First-principles data

Compound  Space group  System  Theory  Remark  Result
non-crystalline In-Zn oxide of metal composition In:Zn = 2:1  -  O atom (neighbours In at 2.16 Å (which has 4 O), In at 2.23 Å (6 O), In at 2.32 Å (6 O), In at 2.34 Å (6 O); 4.51 Å from the defect) at an O vacancy holding one H (charge 0; as H on metal; the missing O was bonded to 4 In; nearest metals In at 2.0 Å, In at 2.2 Å, In at 2.2 Å, In at 2.7 Å and Zn at 3.6 Å)  HSE06 on r2SCAN geometries  not checked against measurements; a learned potential made the glass; it may ionize in a larger cell; this form is never the stable one in HSE06  ¹⁷O isotropic hfcc -63.0 MHz; ¹⁷O hyperfine coupling A_xx (smallest-magnitude principal value) -48.7 MHz; ¹⁷O hyperfine principal value (intermediate in magnitude) -49.1 MHz; ¹⁷O HFC tensor principal value of greatest magnitude -91.0 MHz
aluminum nitride  -  hydrogen-hydrogen pair (Hᵢ–Hᵢ), charge -1, spin 1/2, about C3v symmetry, nucleus: Al with 4 N at 1.87 to 1.90 Å, 3.67 Å from the atom with the most spin, mean of 3 alike  PBEsol on HSE06 geometries  this charge is never the stable one  ²⁷Al nuclear quadrupole coupling constant (NQCC) -1.31 MHz; spin density integrated over the atom's Voronoi cell 0.003 electrons
diamond-structure Si (Fd-3m) in which Bi replaces 1.85% of the atoms (N_Bi = 9.2×10²⁰ cm⁻³)  -  periodically doped with neutral impurities, r2SCAN cell parameters from before doping, excluding SOC  HSE06 on r2SCAN geometries  this method missed its lab check  computed carrier-induced bandgap shift at matched electron density (undoped host, uniform neutralising background) -0.031 eV; m*_opt (undoped host + jellium, same electron concentration) 0.352 mₑ; intraband plasma frequency of the pure host at equal electron doping with a homogeneous neutralizing background 1.90 eV
bare Ru(0001)  -  reaction AlMe3 → C3H8Al* + H* (by C-H scission; AlMe3 = trimethylaluminium), 1.01 nm² cell, gas at 10 Pa  transition-state theory on r2SCAN+rVV10  this method missed its lab check on sticking probabilities; a lower path may exist; with estimated vibrations  Arrhenius activation energy for reaction from the adsorbed state (250 °C) 0.50 eV; log10 of the prefactor of the reaction from the adsorbed state in s⁻¹ at 250 °C 13.8; log10 of the first-order rate constant for reaction of the adsorbed species, in s⁻¹, at 250 °C 9.0; base-10 logarithm of the reactive sticking coefficient, 250 °C 0.0
orthorhombic zirconium disilicide  Cmcm  nickel atom occupying a silicon lattice site (Ni_Si), 4c silicon site, first neighbor another silicon atom 2.39 Å away  PBEsol + defect scattering theory  not checked against measurements; may not be converged with the cell's size  orientationally averaged specific residual resistivity (dilute limit) 30.8 μΩ cm per at.%
In-Ga-Zn oxide (amorphous, 4:2:3 metal atomic ratio)  -  O atom (bonded to 1 In, 1 Ga and 2 Zn; 3.42 Å from the defect) at an O vacancy (charge +2; the missing O was bonded to 2 In and 2 Ga; nearest metals Ga at 2.3 Å, In at 2.3 Å, Ga at 2.6 Å, In at 2.6 Å and In at 3.4 Å)  r2SCAN  such values missed their lab check; a learned potential made the glass; the sign means little, as η is near 1  ¹⁷O QCC (C_Q) 2.14 MHz; electric field gradient asymmetry parameter 0.97
hexagonal tantalum mononitride  P6̄m2  freestanding 0.75-nm-diameter nanowire oriented along the [21̄1̄0] direction, 12 atoms per unit cell, composition Ta₆N₆  RPBE on rescaled r2SCAN geometries  functionals differ widely on its moments  max. site magnetic moment 0.66 μ_B; minimum local magnetic moment (negative if antiparallel to the largest) -0.04 μ_B; signed sum of atomic magnetic moments in the 12-atom cell 0.81 μ_B
Rh  Fm-3m  interstitial N  PBEsol + defect scattering theory  -  dilute-limit defect resistivity per at.% 2.24 μΩ cm per at.%